Computed values

Compound; Functional; Remark; Result
melt-quenched amorphous As5Se80S15 (at.%); r2SCAN with HSE06's shift; a learned potential made the glass; index of refraction (n) for 1550 nm light 2.630
melt-quenched amorphous B76H24 (density 1.964 g/cm³); r2SCAN+rVV10; a learned potential made the glass; "Young's modulus E 204 GPa; mean coordination 6.09; avg. bond length 1.778 Å; energy of formation 0.105 eV per atom; mean normal stress (positive in compression) 3.9 GPa"
amorphous Al50La36Ta14 oxide; HSE06; a learned potential made the glass; calculated band gap including tail states 5.18 eV
melt-quenched amorphous HfO0.898N0.735; r2SCAN; a learned potential made the glass; ε(0) 23.1
amorphous Ge40Sb14Si6Se20.4S19.6; HSE06; a learned potential made the glass; calculated bandgap without tail states 1.54 eV
melt-quenched amorphous (HfO2)0.81(SiO2)0.19; r2SCAN; a learned potential made the glass; ε(0) 15.5
melt-quenched amorphous (La2O3)0.905(SiO2)0.095; r2SCAN with HSE06's shift; a learned potential made the glass; "calculated Tauc gap 5.00 eV; index of refraction (n) for 633 nm light 2.066"
amorphous Si68B32 oxynitride with 59% N; r2SCAN with HSE06's shift; a learned potential made the glass; "calculated Tauc gap 4.69 eV; index of refraction (n) for 633 nm light 1.782"